Within r²SCAN, Ti₆PdC₄ [Cmcm, #63] is found to have a principal component of the electric field gradient at the palladium site of -11.6 ×10²¹ V/m², an electric field gradient asymmetry η at the palladium nucleus of 0.19, a Pd quadrupolar coupling magnitude of 185 MHz and a highest NQR transition frequency for Pd of 55.0 MHz.

Within r2SCAN+U, (VO)3(AsO4)2·2H2O [P-1] is found to have a dE_g/dP of -12.7 meV/GPa, a calculated hydrostatic deformation potential of the gap (dE_g/dlnV) of 0.94 eV, a calculated volume deformation potential of the minimum direct band gap of 0.96 eV, a volume dependence of the magnetic moment, ∂ln m/∂ln V of 0.22 and a bulk modulus under hydrostatic loading of 74.2 GPa.

Cr2As [P4/nmm] was studied in r²SCAN, where its absorption cross section per particle volume (C_abs/V) for a small sphere immersed in water, 400 to 700 nm equals 14 μm²/μm³ and its absorption cross section per particle volume (C_abs/V) for a small sphere immersed in water, 700 to 1350 nm equals 6.5 μm²/μm³.

Within r²SCAN, Zr3Co2Rh [P4/mmm] is found to have a bare plasma frequency ω_pl of 4.20 eV, a root-mean-square Fermi velocity of 4.31 ×10⁵ m/s, a figure of merit ρ_0λ of 12.8 ×10⁻¹⁶ Ω m², a min. plasma freq. of 3.15 eV, a Drude plasma energy (maximum over directions) of 4.64 eV and a product of bulk resistivity and mean free path (ρ_0λ) along the optimal axis of 10.7 ×10⁻¹⁶ Ω m².

CeSc₃Ru₃ [R3m, #160] was studied in r²SCAN, where its density of states at the Fermi level equals 0.46 per eV per atom.

Within r2SCAN with spin–orbit coupling, C18H18Br2N2 [P21/c] is found to have a VB spin splitting of 0.00 meV, a k-linear spin-splitting coefficient of the valence band of 0.00 eV Å, a spin-orbit-induced spin splitting in the conduction band of 0.00 meV and a coefficient α of the linear-in-k spin splitting in the conduction band of 0.00 eV Å.

Within r2SCAN+rVV10 shifted to the HSE06 gap, Bi₂Sn₆Se₉ [Cmcm, #63] is found to have a calculated absorption edge offset above E_g of 0.10 eV, an energy at which direct absorption first reaches 10 per micrometre of 1.16 eV, an absorption coefficient at 589 nm from direct transitions of 79 per μm and a η_max of an ideal 0.5 μm thick solar cell (direct transitions only) of 6.8 %.

Within r2SCAN+rVV10, LaFe [Fmmm, #69] is found to have a largest spin magnetic moment in an atom-centered sphere of 2.28 Bohr magnetons.

Li₃PaV₂S₆ [C2/m, #12] was studied in r²SCAN, where its magnetic moment per atom equals 0.0 μB/atom.

Within HSE06, KAgPuTeSe₂ [P2₁/m, #11] is found to have a calculated band gap of 0.0 eV.

Within r²SCAN, Mg3RhZn [Pmmn] is found to have an Im ε_inter at ħω = 0.5 eV of 91, an Im ε_inter at ħω = 0.75 eV of 49, an Im ε_inter at ħω = 1 eV of 29, an Im ε_inter at ħω = 1.25 eV of 20, an Im ε_inter at ħω = 1.5 eV of 15 and an Im ε_inter at ħω = 2 eV of 18.

Within r²SCAN, HfPdGa₂ [Cmcm, #63] is found to have a mean imaginary part of the interband dielectric function from 800 to 2500 nm of 23.